Compound, Symmetry, Case, Method, Remark, Result
"Pd(111) slab, initially bare, with F surface coverage of 5.1 atoms per square nanometre", -, "removal of one surface atom as Pd(g), 0.79 nm² surface cell", r²SCAN+rVV10, not checked against measurements; an upper bound; its electronic state is in doubt; r2SCAN+rVV10's magnetism here may be an artefact, "removal energy of the most easily removed site found, with surface species providing any ligands 5.07 eV"
oxidative addition RhCl(CO)(g) + HBr(g) → RhHBrCl(CO)(g), -, -, PW6B95-D3(BJ)//ωB97X-D3(BJ), the same calculation in ωB97M-V missed its lab check on transition metals' reaction enthalpies, enthalpy of reaction at 298 K -109.5 kJ/mol
ZnSe (F-43m) with Al on 6.25% of the Zn sites (1.4×10²¹ cm⁻³), -, "periodic array of neutral dopants, at the undoped r2SCAN lattice", r²SCAN, the same calculation in HSE06 missed its lab check, "SOC-induced change in the optical effective mass (undoped host, rigid-band approximation, same electron concentration) 0.0 %"
amorphous Al2O3 with a surface OH density of 7.2 nm⁻², -, "N atom (in C12H31MoN4; bonded to H, 2 C and Mo; donating an H bond to O) of reacted Mo(NtBu)2(NMe2)2 (turned into C12H31MoN4 (with H from the slab, on O)), surface coverage 0.45 nm⁻²", HSE06 ΔSCF on r²SCAN+rVV10 geometries, "not checked against measurements; one small patch, and a learned potential made the glass; the surface is metastable, as it has a lower form; other products may be lower", N 1s chemical shift of binding energy relative to N bonded to 2 C and Mo in free-molecule Mo(NtBu)2(NMe2)2 2.05 eV
wurtzite BeO, P63mc, "point defect F_{O}, spin state with total moment 1 μB for defect charge -2 and 0 μB for defect charge -3, metastable form of the defect at charge -3", DD-r²SCAN, one charge is never the lowest (negative U), ε(2-/3-) − E_v 10.22 eV; E_c − ε(2-/3-) 1.50 eV
SiO2 on relaxed Si0.75Ge0.25(001), -, Ge atom (bonded to 3 Si at 2.38 to 2.48 Å; 0.0 Å from the defect's centre; 0.4 Å into the Si0.75Ge0.25 from the interface) at a Ge dangling bond (backed by three Si) (charge -1; 0.4 Å into the Si0.75Ge0.25 from the interface) in a stack, r²SCAN ΔSCF on HSE06 geometries, atoms' shifts narrowly missed their lab check; one small model of the interface; the alloy is an ordered stand-in, Ge 2p binding energy shift with respect to the same atom without the defect -1.57 eV
perovskite SrHfO3 with 2 K for Sr and 1 O vacancy per 8 formula units, -, "cell relaxed to zero stress, most favorable configuration found, in space group Pm", GGA-PBEsol, not checked against measurements, "softest optical mode frequency at Γ (39 atoms per cell, LO-TO splitting not included) 40 cm-1; ω_max(Γ) (optical modes, 39-atom cell, no LO-TO splitting) 871 cm-1"
alpha-AlF3, -, point defect Ag_{i}, DD-RSH-CAM, the guest may have taken a host atom's site, "shortest Ag–F separation, defect charge -1 2.35 Å"
Si(100)-(2×1):I with one I on each dimer atom, -, "etch step F(g) → F (on its neighbour Si), with none of the surface's bonds parted (the first reaction of F• near the Si-Si dimer bond of (*Si)2(*SiI)SiI), 1.18 nm² surface cell", r²SCAN+rVV10, includes the strain of a crowded layer; its electronic state is in doubt; the etchant has already bound at the start; the saddle covers only a later part of the step; the saddle may be that of another motion, ΔZPE of the transition state relative to the separated reactants 0.02 eV
β-Si3N4(0001) with 6.0 NH2 and 6.0 NH per nm², -, "band of the free N-H stretch of hydrogen-bonded NH2 bonded to Hf and Si (one mode per cell) at the reacting site before the step N-HfCl(NH2)2* + NH3 → N-Hf(NH2)3* + HCl (earlier: HfCl4 binds at N-H and loses Cl as HCl, then NH3 replaces the grafted group's Cl with NH2, releasing HCl (twice)), 1.5 nm² cell", GGA-PBEsol, such values missed their lab check in r2SCAN+rVV10, harmonic wavenumber 3370 cm-1
AlV2C, P63/mmc, point defect Ti_{Al}, optB86b-vdW on r²SCAN geometries, not checked against measurements, solution energy of Ti relative to bulk Ti and bulk Al 0.57 eV
β-PbF2(111) surface, -, "reaction Pb(C2H5)* + F* + Zn(C2H5)2(g) → Pb(C2H5)2* + ZnF(C2H5)(g) at a top Pb atom (originally bonded to 7 F), 1.35 nm² surface cell", RPBE//r²SCAN+rVV10, not checked against measurements; a state may be metastable; includes a rearrangement of the surface; may include a rearrangement of the surface, ΔE_rxn for the ligand-uptake step 0.51 eV
reaction Co(EtCp)2(g) + 14 O2(g) → Co(s) + 14 CO2(g) + 9 H2(g), -, -, r²SCAN+rVV10//rev-vdW-DF2, "this method missed its lab check, putting depositions too far uphill", electronic energy of reaction -53.32 eV; Gibbs free energy of reaction at 200 °C and 1 bar partial pressure of each gas -58.73 eV; Gibbs free energy of reaction at 300 °C and 1 bar partial pressure of each gas -59.60 eV; Gibbs free energy of reaction at 400 °C and 1 bar partial pressure of each gas -60.50 eV
O3 on clean Ni(100), -, molecularly adsorbed at 1.04 per nm², vdW-DF2, "at best metastable, as a reacted form is lower in r2SCAN+rVV10", shortest adsorbate–surface O–Ni distance 1.93 Å
Ni(CH2CHCH2)2(ad) → Ni(CH2CHCH2)(CH2CHCH)(ad) + H(ad) on Ni/Si-terminated NiSi(111) precovered with 7.8 × 10¹⁴ Ni atoms/cm², -, surface cell area 1.16 nm², harmonic transition-state theory on rev-vdW-DF2, "this method missed its lab check on clean surfaces' barriers; an adsorbed state may be short-lived; the barrier may be far too high, as the path may not begin at the reactant's lowest pose; a lower path, on which other bonds change too, may exist; may be too fast, as any rise to the separated fragments isn't counted", log10 of the forward rate constant in s⁻¹ at 200 °C 2.0; log10 of the forward rate constant in s⁻¹ at 300 °C 3.8; log10 of the forward rate constant in s⁻¹ at 400 °C 5.1
B1-phase AlN with Ga occupying 12.5% and Gd occupying 12.5% of cation sites, -, "no applied stress, one SQS realization with cell contents Al36Ga6Gd6N48", HSE06 on r²SCAN+rVV10 geometries, the same calculation in r2SCAN+rVV10 missed its lab check, ΔE vs. wurtzite (B4) 448.1 meV per formula unit
Al2MgO4 spinel, -, "point defect Ir_{Mg}, Δμ_i = 0 for all elements, relative to the elemental phases", r²SCAN with HSE06 band edges, not checked against measurements, "defect formation energy E^f for a mid-gap Fermi level 8.98 eV; energetically most favorable charge state, Fermi level halfway between VBM and CBM 0.00 e"
4H-SiC slab with a bare (11-20) face, -, "C atom (bonded to 2 H, C and S) of intact adsorbed EtSH, surface coverage 0.93 nm⁻²", PBEsol ΔSCF on r²SCAN+rVV10 geometries, "not checked against measurements; at best metastable, as a reacted form is lower; less sure, as electrons probably drifted into a level that the hole pulls down", "C 1s chemical shift relative to C bonded to 2 H, C and S in gas-phase ethyl mercaptan -0.43 eV"
SiO2/4H-SiC(11-20) structure after nitridation, -, added C atom (bonded to 4 C at 1.65 to 1.71 Å; 3.7 Å into the 4H-SiC from the interface) at C on Si's site (charge 0; 3.7 Å into the 4H-SiC from the interface) in a stack, r²SCAN ΔSCF on HSE06 geometries, atoms' shifts narrowly missed their lab check; one small model of the interface, C 1s XPS chemical shift from the mean binding energy in the defect-free 4H-SiC interior 3.52 eV
HfSiO4, I41/amd, "P on Si's site next to Ti on Hf's site, charge -3, spin 1, about C1 symmetry, nucleus: P with 3 O at 1.56 to 1.60 Å and 1 Si at 2.33 Å, part of the defect, 2.88 Å from the atom with the most spin", DD-PBE0 on HSE06 geometries, the isotropic part lacks core polarization, ³¹P isotropic hyperfine interaction a_iso 0.28 MHz; ³¹P dipolar HFC A_dip (A∥ = A_iso + 2A_dip) 1.50 MHz
"Pca2₁ Hf0.5Zr0.5O2 with 6.25% Ba on cation sites, compensated by vacancies on 3.12% of O sites", -, "Hf15Zr15Ba2O62 SQS (one configuration), (001) film strained biaxially by -2%, collective polarization reversal, anions crossing the cation planes, Pbcm-mediated", GGA-PBEsol, the same calculation in r2SCAN+rVV10 missed its lab check; real films switch at far lower fields, "intrinsic switching field from the maximum slope of the energy path, forward 16.1 MV/cm; intrinsic coercive field from the maximum slope of the switching path, backward 18.0 MV/cm"
gaseous P(NH2)(OtBu)2, -, name: aminobis(tert-butoxy)phosphine, binary-encounter-Bethe (BEB) theory on G0W0 levels//ωB97X-D3(BJ), not checked against measurements, electron collisional ionisation rate coefficient in a Maxwellian plasma with kT_e = 2 eV 7.3e-16 m³/s; electron collisional ionisation rate coefficient in a Maxwellian plasma with kT_e = 3 eV 6e-15 m³/s; electron collisional ionisation rate coefficient in a Maxwellian plasma with kT_e = 5 eV 4.1e-14 m³/s; electron collisional ionisation rate coefficient in a Maxwellian plasma with kT_e = 10 eV 2.2e-13 m³/s
a-InGaZnO4 (cooling rate 3 K/ps), -, "O atom (neighbours Ga at 1.85 Å (which has 5 O), Zn at 2.15 Å (4 O), In at 2.23 Å (6 O), In at 2.25 Å (5 O); 2.44 Å from the defect) at an O vacancy (charge +2; the missing O was bonded to 2 In and 1 Ga; nearest metals Ga at 2.3 Å, In at 2.5 Å, Zn at 2.6 Å, In at 2.9 Å and Zn at 3.2 Å)", r²SCAN, "not checked against measurements; a learned potential made the glass; includes a lasting rearrangement of the glass; without the cell's charged background, about 0.2 eV higher per unit of positive charge; with the core hole its sign may differ", O 1s BE shift (initial state only) vs. mean O BE of the defect-free film 0.48 eV; initial-state O 1s core-level binding energy shift relative to the same atom in the defect-free structure 0.70 eV
"TiN/o-Hf0.5Zr0.5O2/TiN stack in short circuit ((001)-oriented Pca2_1 film, Ti-terminated (111) electrodes)", -, "8 cation planes thick, ordered alloy, rock-salt TiN strained to fit the film, abrupt single-domain model, polarization counted from cubic fluorite, with Ta in place of the metal of the electrode's first plane at its top interface, at the top electrode", spin-polarized r²SCAN+rVV10 on geometries relaxed without spin, the same calculation in r2SCAN+rVV10 missed its lab check; includes any change in the interface's bonding, ΔΦ_B for electrons (P away from electrode − P toward electrode) -0.35 eV